DFT results

According to optB88-vdW, Nb substituting for W (site 3 of 3) in TaW3S4Se4 (space group Pm) (1 in 6) has a mean density of states in a window of roughly ±0.4 eV centred on EF of 0.422 states/eV per atom.